First-principles data

2H-aluminum nitride, Be_Al–Zn_Al pair, charge +1, spin 3/2, about Cs symmetry, nucleus: Al with 4 N at 1.87 to 1.92 Å, 3.79 Å from the atom with the most spin, mean of 2 alike / DD-PBE0 on HSE06 geometries (remark: a lower, rearranged state exists; a state with opposed spins is lower; the ground state is unsure; the isotropic part lacks core polarization) / isotropic ²⁷Al hyperfine coupling a -8.40 MHz / axial ²⁷Al hyperfine coupling b (A∥ = a + 2b) 0.35 MHz
alpha-alumina (space group R-3c), Na_Al, charge +1, spin 3/2, about C3 symmetry, nucleus: Al with 6 O at 1.83 to 2.00 Å, 1.86 Å from the atom with the most spin, mean of 3 alike / HSE06 hybrid DFT (remark: the ground state is unsure; the isotropic part lacks core polarization) / isotropic ²⁷Al hyperfine coupling a -5.52 MHz / axial ²⁷Al hyperfine coupling b (A∥ = a + 2b) 0.32 MHz